First-principles data

InGaZnO4 in a low-density amorphous state at 4.75 g/cm³, O atom (of a hydroxyl; neighbours Zn at 1.95 Å (which has 3 O), In at 2.13 Å (4 O); H at 0.974 Å; 0.97 Å from the defect) at an O vacancy holding two H (charge +2; as one H on metal and a hydroxyl; the missing O was bonded to 2 In and 1 Ga; nearest metals Ga at 1.7 Å, In at 2.0 Å, In at 2.3 Å, In at 3.6 Å and Zn at 4.6 Å) by DFT-r2SCAN (remark: not checked against measurements; a learned potential made the glass; without the cell's charged background, about 0.2 eV higher per unit of positive charge; with the core hole its sign may differ) → initial-state contribution to the O 1s binding energy shift from the average over O atoms in the defect-free film 1.04 eV, initial-state O 1s core-level binding energy shift relative to the same atom in the defect-free structure 1.31 eV